First-principles data

crystal & space group & functional & K$_0$ [GPa] \\
\hline
Hf2Zr2Nb3N7 & C2/m & GGA-PBEsol & 292 \\
RuOsTa$_6$ & C2/m & MACE-MPA-0 (machine-learned potential) & 267 \\